Computed values

We ran HSE06 (partly with r2SCAN force constants) + T-matrix and Boltzmann transport on a substitutional B impurity at the O site (BO) in zinc monoxide (q = +3, B relaxed off-site to a vacancy–interstitial-like geometry, no electron–phonon scattering, defect density 1e20 cm⁻³) (remark: the same calculation in r2SCAN missed its lab check on dopants that give free carriers; from a small supercell, whose images affect the defect strongly; the longest shear waves are probably too slow; the force constants are rough) and found that its mean phonon-defect scattering rate τ⁻¹ at 0.5 THz from the mass perturbation V_M alone is 6.6e-05 ns⁻¹ and its mean phonon-defect scattering rate τ⁻¹ at 1 THz from the mass perturbation V_M alone is 0.00093 ns⁻¹.
When a substitutional Sc impurity at the Ga site (ScGa) in IGZO (R3m) (ordered approximant, 1×10²⁶ neutral defects/m³) is calculated with PBEsol (partly with r2SCAN force constants) + T-matrix and Boltzmann transport (remark: the same calculation in r2SCAN missed its lab check; the real, disordered material conducts heat much less well), the mean phonon-defect scattering rate τ⁻¹ at 1.5 THz from the mass perturbation V_M alone is 0.071 ns⁻¹.
We ran PBEsol (partly with r2SCAN force constants) + T-matrix and Boltzmann transport on a substitutional Re impurity at the Mg site (ReMg) in magnesium monoxide (charge state +2, 3 unpaired electrons, free-carrier scattering neglected, defect concentration 1 × 10²⁰ cm⁻³) (remark: the same calculation in r2SCAN missed its lab check on dopants that give free carriers; leaves out scattering by the defect's spin or reorientation) and found that its mean phonon-defect scattering rate τ⁻¹ at 2 THz from the mass perturbation V_M alone is 12 ns⁻¹, its mean phonon-defect scattering rate τ⁻¹ at 3 THz from the mass perturbation V_M alone is 500 ns⁻¹, its mean phonon-defect scattering rate τ⁻¹ at 4 THz from the mass perturbation V_M alone is 170 ns⁻¹, its mean phonon-defect scattering rate τ⁻¹ at 6 THz from the mass perturbation V_M alone is 45 ns⁻¹, its mean phonon-defect scattering rate τ⁻¹ at 8 THz from the mass perturbation V_M alone is 25 ns⁻¹ and its mean phonon-defect scattering rate τ⁻¹ at 12 THz from the mass perturbation V_M alone is 20 ns⁻¹.
We ran r2SCAN + T-matrix and Boltzmann transport on a substitutional C impurity at the N site (CN) in β-trisilicon tetranitride (P6₃/m) (2c site of nitrogen (threefold axis), +1 charge state, off-site relaxed C, no scattering by free carriers, 1·10²⁰ defects per cm³) (remark: this method missed its lab check on dopants that give free carriers; this method makes the pure crystal's conductivity far too high) and found that its mean phonon-defect scattering rate τ⁻¹ at 2 THz from the mass perturbation V_M alone is 0.00063 ns⁻¹, its mean phonon-defect scattering rate τ⁻¹ at 3 THz from the mass perturbation V_M alone is 0.0043 ns⁻¹, its mean phonon-defect scattering rate τ⁻¹ at 4 THz from the mass perturbation V_M alone is 0.0088 ns⁻¹, its mean phonon-defect scattering rate τ⁻¹ at 6 THz from the mass perturbation V_M alone is 0.064 ns⁻¹, its mean phonon-defect scattering rate τ⁻¹ at 8 THz from the mass perturbation V_M alone is 0.34 ns⁻¹ and its mean phonon-defect scattering rate τ⁻¹ at 12 THz from the mass perturbation V_M alone is 2.9 ns⁻¹.